Calculated properties

trigonal MgScSe2 (#164), nitrogen incorporated on the selenium sublattice (next to 3 Mg and 3 Sc), 1 in 18 by DFT (r2SCAN) -> substitution energy 0.71 eV
α-tin monosulfide (#62), iridium incorporated on the tin sublattice, 1 in 16 by DFT (PBEsol) -> substitution energy 2.27 eV
cubic Ag4O4STe (#198), cadmium incorporated on the silver sublattice (3-fold site), 1 in 16 by vdW-DF2 (remark: doubtful: it includes the strain energy of another functional's geometry) -> substitution energy -0.49 eV
B20 nickel monosilicide, copper incorporated on the silicon sublattice, 1 in 16 by mBEEF (remark: doubtful: it includes the strain energy of another functional's geometry) -> substitution energy -1.15 eV
hexagonal AsNaRb2 (#194), tin incorporated on the arsenic sublattice, 1 in 8 by hybrid DFT (HSE06) (remark: doubtful: it includes the strain energy of another functional's geometry) -> substitution energy 1.66 eV
orthorhombic Cu2S2SiTe2Zn (#42), selenium incorporated on the sulfur sublattice, 1 in 8 by r2SCAN+D4 -> substitution energy 0.35 eV
2H-molybdenum ditelluride, lead incorporated on the molybdenum sublattice, 1 in 8 by DFT (r2SCAN) (remark: doubtful: it includes the strain energy of another functional's geometry) -> substitution energy 3.48 eV
cubic Cu2GaZr (#225), aluminum incorporated on the gallium sublattice, 1 in 8 by BEEF-vdW -> substitution energy -0.28 eV
monoclinic As3SbTe6 (#11), lead incorporated on the antimony sublattice, 1 in 4 by MACE-MPA-0+D3(BJ) (machine-learned potential) -> substitution energy -0.34 eV
trigonal Ba3O9PbZr2 (#164), scandium incorporated on the zirconium sublattice, 1 in 6 by hybrid DFT (HSE06) (remark: doubtful: it includes the strain energy of another functional's geometry) -> substitution energy 3.51 eV
orthorhombic CSi5 (#36), germanium incorporated on the carbon sublattice, 1 in 6 by DFT (PBEsol) -> substitution energy -1.11 eV
Ti4Cu2O (Fd-3m), H substituting for O, 1 in 4 by MACE-MPA-0 (machine-learned potential) -> substitution energy 5.11 eV
modified-fluorite ruthenium dioxide, copper incorporated on the ruthenium sublattice, 1 in 8 by DFT (PBEsol) -> substitution energy 1.82 eV
monoclinic Ca2CuGe2 (#12), hafnium incorporated on the calcium sublattice (11-fold site), 1 in 12 by PET-MAD-S 1.6 (machine-learned potential) -> substitution energy 0.57 eV
Sc6Al2O (Fm-3m), N substituting for O, 1 in 4 by hybrid DFT (HSE06) -> substitution energy 1.74 eV
chalcopyrite silver aluminum selenide, lithium incorporated on the silver sublattice, 1 in 8 by DFT (PBEsol) -> substitution energy -1.97 eV
chalcopyrite copper aluminum ditelluride, cadmium incorporated on the copper sublattice, 1 in 8 by OFR2 (remark: doubtful: it includes the strain energy of another functional's geometry) -> substitution energy 1.06 eV
cuprite cuprous oxide, tellurium incorporated on the copper sublattice, 1 in 16 by DFT-LDA (remark: doubtful: it includes the strain energy of another functional's geometry) -> substitution energy 0.89 eV
cubic Bi4Si3O12 (bismuth orthosilicate) (#220), zinc incorporated on the bismuth sublattice, 1 in 8 by SevenNet-l3i5 (machine-learned potential) -> substitution energy 2.00 eV
cubic AuNi3O (#221), chlorine incorporated on the oxygen sublattice, 1 in 7 by DFT (PBEsol) -> substitution energy 2.60 eV
hexagonal Ag3Ba5 (#193), calcium incorporated on the barium sublattice (14-fold site), 1 in 20 by DFT (PBEsol) -> substitution energy -0.07 eV
kesterite CZTSe (#82), sulfur incorporated on the selenium sublattice, 1 in 20 by DFT (PBEsol) -> substitution energy -0.23 eV
RuAl2 (Fddd), Mn substituting for Ru, 1 in 16 by vdW-DF-cx (remark: doubtful: it includes the strain energy of another functional's geometry) -> substitution energy 1.66 eV
monoclinic Ag3As2O8Sc (#12), nitrogen incorporated on the oxygen sublattice (site 1 of 3), 1 in 16 by DFT (PBEsol) -> substitution energy 4.25 eV
Y2Pt4Ga3Si (C222), Pb substituting for Ga (4-fold site), 1 in 9 by hybrid DFT (HSE06) -> substitution energy 2.36 eV
cubic Pd7Rh (#225), copper incorporated on the rhodium sublattice, 1 in 4 by hybrid DFT (HSE06) (remark: doubtful) -> substitution energy -3.26 eV
SrPdCuAsSb (Cmme), P substituting for As, 1 in 6 by DFT (PBEsol) (remark: doubtful) -> substitution energy 0.01 eV
LiZr3 (I4/mmm), Hf substituting for Li, 1 in 8 by DFT-LDA (remark: doubtful: it includes the strain energy of another functional's geometry) -> substitution energy -0.39 eV
hexagonal Au2MgY (#194), cadmium incorporated on the magnesium sublattice, 1 in 8 by hybrid DFT (HSE06) -> substitution energy 0.38 eV
monoclinic AsS2Sc4 (#11), silicon incorporated on the arsenic sublattice, 1 in 4 by DFT (r2SCAN) -> substitution energy 1.23 eV
hexagonal Co3SiTi2 (#194), zirconium incorporated on the titanium sublattice, 1 in 12 by SevenNet-l3i5 (machine-learned potential) -> substitution energy 0.07 eV
Ca3Sb2S4Te2 (R-3m), As substituting for S (next to 3 Ca and 3 Sb), 1 in 16 by HSE06+D3(BJ) (remark: doubtful: the run may have ended in a false, metastable or unconverged electronic or spin state) -> substitution energy 2.18 eV